Simulation summary

Compound  Space group  System  Theory  Remark  Result
single Sc_Al defect 2.3 Å beneath the Al-terminated (001) surface of θ-CuAl2  -  -  rev-vdW-DF2  -  height of Sc above the clean surface's top atoms -2.23 Å; displacement of Sc from the lattice site 0.10 Å; distance from Sc to the nearest Cu 2.67 Å; distance from Sc to the nearest Al 2.87 Å; Bader charge of Sc 1.29 e; largest displacement of a host atom 0.26 Å
α-Al2O3  -  (Hf_Al–F_O) defect complex, charge -1, spin 1/2, about C1 symmetry, nucleus: F with 1 Al at 1.76 Å and 1 Hf at 2.11 Å, part of the defect, 2.11 Å from the atom with the most spin  HSE  in a test radical the isotropic part was over 25% off the all-electron value  principal ¹⁹F hyperfine value (smallest in size) -1.70 MHz; principal ¹⁹F hyperfine value (middle in size) 20.5 MHz; principal ¹⁹F hyperfine value (largest in size) 203 MHz; core-polarization part of the isotropic ¹⁹F hyperfine coupling -40.8 MHz
SiH2Cl2/Si-terminated NiSi2(111) with an Cl precoverage of 8.7 nm⁻²  -  1.15 nm² cell  rev-vdW-DF2  the surface itself rearranges  Cl-Si bond length within the adsorbate 2.06 Å; Si-H bond length within the adsorbate 1.48 Å
CoSi2  Fm-3m  added S atom, having taken the site of one Co, which it pushed off  r2SCAN + defect scattering theory  not checked against measurements; less reliable, as a host atom has left its site; probably only metastable against splitting into two defects  residual resistivity in the dilute limit 21.3 μΩ cm per at.%